| Formula | System | Functional | Result |
|---|---|---|---|
| the intermediate in the aqueous cleavage of the Si-Br bond of SiH(SiH3)2-Br (a cluster model of silicon after a halogen's etch) by water | 3 further explicit waters, in pure water, associative path; at this point: adduct | ωB97M-V/SMD//B3LYP-D4 | Si-Br Wiberg bond order (bond to the leaving group) 0.33; intrinsic atomic orbital charge on the central Si 0.51 e; intrinsic atomic orbital charge on the leaving Br -0.69 e; Si-O Wiberg bond order (new bond) 0.45 |
| the first transition state in the aqueous cleavage of the Si-Br bond of Si(SiH3)3-Br (a cluster model of silicon after a halogen's etch) by H3PO4 | 3 further explicit waters, etchant at 1 mol/L, associative path; at this point: Si-O forms | ωB97M-V/SMD//B3LYP-D4 | Si-Br Wiberg bond order (bond to the leaving group) 0.60; intrinsic atomic orbital charge on the central Si 0.22 e; intrinsic atomic orbital charge on the leaving Br -0.51 e; Si-O Wiberg bond order (forming bond) 0.21 |
| first transition state in the aqueous cleavage of the Si-Br bond of Si(SiH3)3-Br (a cluster model of silicon after a halogen's etch) by HF | 2 further explicit waters, etchant at 1 mol/L, associative path; at this point: Si-F forms and H transfer | ωB97M-V/SMD//B3LYP-D4 | Si-Br Wiberg bond order (bond to the leaving group) 0.66; intrinsic atomic orbital charge on the central Si 0.22 e; intrinsic atomic orbital charge on the leaving Br -0.46 e; Si-F Wiberg bond order (forming bond) 0.15 |
| second transition state in the aqueous cleavage of the Si-Br bond of SiH2(SiH3)-Br (a cluster model of silicon after a halogen's etch) by water (helped by HF) | 3 further explicit waters, etchant at 1 mol/L, associative path; at this point: Si-Br breaks and 2 H transfers | ωB97M-V/SMD//B3LYP-D4 | Si-Br Wiberg bond order (bond to the leaving group) 0.25; intrinsic atomic orbital charge on the central Si 0.73 e; intrinsic atomic orbital charge on the leaving Br -0.71 e |
| second transition state in the aqueous cleavage of the Si-Br bond of SiH2(SiH3)-Br (a cluster model of silicon after a halogen's etch) by acid hydrolysis with H3O⁺ | 3 further explicit waters, etchant at 1 mol/L, associative path; at this point: Si-Br breaks and H transfer | ωB97M-V/SMD//B3LYP-D4 | Si-Br Wiberg bond order (bond to the leaving group) 0.21; intrinsic atomic orbital charge on the central Si 0.75 e; intrinsic atomic orbital charge on the leaving Br -0.67 e |
| first transition state in the aqueous cleavage of the Si-Br bond of SiH3-Br by HF | 3 further explicit waters, etchant at 1 mol/L, associative path; at this point: Si-F forms and 2 H transfers | ωB97M-V/SMD//B3LYP-D4 | Si-Br Wiberg bond order (bond to the leaving group) 0.81; intrinsic atomic orbital charge on the central Si 0.75 e; intrinsic atomic orbital charge on the leaving Br -0.40 e; Si-F Wiberg bond order (forming bond) 0.11 |
| the second transition state in the aqueous cleavage of the Si-Br bond of SiH3-Br by water (helped by HF) | 3 further explicit waters, etchant at 1 mol/L, associative path; at this point: Si-Br breaks and 2 H transfers | ωB97M-V/SMD//B3LYP-D4 | Si-Br Wiberg bond order (bond to the leaving group) 0.29; intrinsic atomic orbital charge on the central Si 0.92 e; intrinsic atomic orbital charge on the leaving Br -0.72 e |
| first transition state in the aqueous cleavage of the Si-Br bond of SiH2(SiH3)-Br (a cluster model of silicon after a halogen's etch) by HF | 3 further explicit waters, etchant at 1 mol/L, associative path; at this point: Si-F forms and 2 H transfers | ωB97M-V/SMD//B3LYP-D4 | Si-Br Wiberg bond order (bond to the leaving group) 0.79; intrinsic atomic orbital charge on the central Si 0.56 e; intrinsic atomic orbital charge on the leaving Br -0.41 e; Si-F Wiberg bond order (forming bond) 0.10 |